Simulation summary

We ran r2SCAN+rVV10 on Ruddlesden-Popper Sr4Ti3O10 with 1 Ba for Sr in 2 formula units (stress-free, space group Amm2) (remark: not checked against measurements) and found that its effective coordination number of Ba is 12.0, its largest displacement of Ba from its ideal site is 0.01 Å, its mean bond length of Ti is 1.958 Å, its shortest bond of Ti is 1.934 Å, its effective coordination number of Ti is 6 and its largest displacement of Ti from its ideal site is 0.08 Å.